{"compound": "adsorbate-free Y2O3(111) (bixbyite)", "system": "top Y atom (originally bonded to 5 O) carrying 3 acac (the surface has 3 H on its O atoms), 1.94 nm² cell", "method": "r2SCAN+rVV10", "remark": "a state may be metastable", "Bader charge of the Y atom [e]": 2.24, "total ligand charge from Bader analysis [e]": -2.59, "outward movement of the Y atom [angstrom]": 0.15, "shortest Y–surface bond length [angstrom]": 2.10, "no. of Y-surface bonds left": 4}